Simulation summary

compound  symmetry  system  theory  remark  result
barium magnesium fluoride Ba2MgF6  P-3m1  neutral lithium interstitial defect (Li_i), supercell of 27 atoms  optB86b-vdW  doubtful  total spin moment m_s of the cell 0.016 μ_B; largest local spin magnetic moment μ_spin 0.001 μ_B
BaOsTeO6  P312  neutral O vacancy, 27-atom cell  rSCAN  -  total spin moment m_s of the cell 4 μ_B; largest local spin magnetic moment μ_spin 1.827 μ_B
NpAsTe  P4/nmm  Sb substituting for Te, 12.5% Sb  HISS  -  total spin moment m_s of the cell 28.36 μ_B; largest local spin magnetic moment μ_spin 3.696 μ_B
barium vanadium oxide Ba2VO4  P21/c  arsenic atom occupying an oxygen lattice site (As_O) (site 4 of 4), substituted fraction x = 1/16  DFT-r2SCAN  -  total spin moment m_s of the cell 3 μ_B; largest local spin magnetic moment μ_spin 0.742 μ_B
Mg2Cd3S4Se  Imm2  P substituting for S (site 2 of 4), 1 in 20  DFT-PBEsol  -  total spin moment m_s of the cell 1 μ_B; largest local spin magnetic moment μ_spin 0.311 μ_B
KNaCdSnS4  I-4  Au substituting for Cd, 1 in 4  DFT-PBEsol  -  total spin moment m_s of the cell 1 μ_B; largest local spin magnetic moment μ_spin 0.281 μ_B
GaGeNaS4  I-4  aluminum atom occupying a germanium lattice site (Al_Ge), substituted fraction x = 1/4  TASK  -  total spin moment m_s of the cell 0.987 μ_B; largest local spin magnetic moment μ_spin 0.093 μ_B
SrWO4  C2/c  Rh substituting for W, 1 in 4  DFT-r2SCAN  -  total spin moment m_s of the cell 1 μ_B; largest local spin magnetic moment μ_spin 0.382 μ_B
KAgRuF6  P312  neutral He interstitial, 27-atom cell  DFT (LDA)  -  total spin moment m_s of the cell 6 μ_B
Ag2CdSSe3Si  Cm  antimony atom occupying a cadmium lattice site (Sb_Cd), substituted fraction x = 1/4  TASK  doubtful  total spin moment m_s of the cell 0.331 μ_B; largest local spin magnetic moment μ_spin 0.108 μ_B
zinc titanium oxide Zn2TiO4  P4322  silicon atom occupying a zinc lattice site (Si_Zn) (6-fold site), substituted fraction x = 1/8  DFT-r2SCAN  -  total spin moment m_s of the cell 2 μ_B; largest local spin magnetic moment μ_spin 0.672 μ_B
AlAs4Ga6P3  Cm  titanium atom occupying a gallium lattice site (Ti_Ga) (site 3 of 6), substituted fraction x = 1/18  HISS  -  total spin moment m_s of the cell 1 μ_B; largest local spin magnetic moment μ_spin 0.883 μ_B
2H-YCuO2  P63/mmc  Er substituting for Y, 1 in 8  DFT-r2SCAN  -  total spin moment m_s of the cell 3 μ_B; largest local spin magnetic moment μ_spin 2.909 μ_B
Hf5N4O6Zr  Cm  neutral hafnium monovacancy (V_Hf) (site 4 of 5), supercell of 32 atoms  optB86b-vdW  -  total spin moment m_s of the cell 2 μ_B
α-MoNiO4  C2/m  nitrogen atom occupying an oxygen lattice site (N_O) (site 3 of 5), 3.12% N doping  DFT-PBEsol  -  total spin moment m_s of the cell 15 μ_B; largest local spin magnetic moment μ_spin 1.514 μ_B
scandium aluminum nitride ScAlN2  P2/m  cadmium atom occupying an aluminum lattice site (Cd_Al) (site 2 of 2), substituted fraction x = 1/6  DFT (LDA)  doubtful  total spin moment m_s of the cell 0.418 μ_B; largest local spin magnetic moment μ_spin 0.051 μ_B
sodium scandium chromium oxide Na2ScCrO4  P2/m  cobalt atom occupying a chromium lattice site (Co_Cr), substituted fraction x = 1/4  EV93  doubtful: the moment doesn't fit the electron count, so bands are partly filled on this k-mesh  total spin moment m_s of the cell 12.16 μ_B; largest local spin magnetic moment μ_spin 2.818 μ_B
lanthanum tungsten oxide La2W2O9  P-1  scandium atom occupying a tungsten lattice site (Sc_W) (5-fold site), substituted fraction x = 1/4  r²SCAN+rVV10  -  total spin moment m_s of the cell 3 μ_B; largest local spin magnetic moment μ_spin 0.746 μ_B
CuO8P2Zn2  P-1  magnesium atom occupying a zinc lattice site (Mg_Zn), substituted fraction x = 1/4  DFT-PBEsol  -  total spin moment m_s of the cell 2 μ_B; largest local spin magnetic moment μ_spin 0.626 μ_B
copper gallium aluminum oxide Cu4Ga3AlO8  P-3m1  nitrogen atom occupying an oxygen lattice site (N_O) (site 1 of 4), 12.5% N doping  optPBE-vdW  doubtful: the moment doesn't fit the electron count, so bands are partly filled on this k-mesh  total spin moment m_s of the cell 0.868 μ_B; largest local spin magnetic moment μ_spin 0.377 μ_B
rock-salt SnTe  Fm-3m  V substituting for Sn, 1 in 16  PBEsol+U  -  total spin moment m_s of the cell 3.003 μ_B; largest local spin magnetic moment μ_spin 2.685 μ_B
Rb2CaZnF6  Fm-3m  S substituting for F, 1 in 24  r²SCAN+D3(BJ)  -  total spin moment m_s of the cell 1 μ_B; largest local spin magnetic moment μ_spin 0.567 μ_B
Mg5MnS6  C2/m  Se substituting for S (site 1 of 2), 4.17% Se  DFT (LDA)  -  total spin moment m_s of the cell 20 μ_B; largest local spin magnetic moment μ_spin 4.699 μ_B
FeGa3  P42/mnm  Mn substituting for Ga (3-fold site), 1 in 24  BEEF-vdW  -  total spin moment m_s of the cell 4 μ_B; largest local spin magnetic moment μ_spin 3.730 μ_B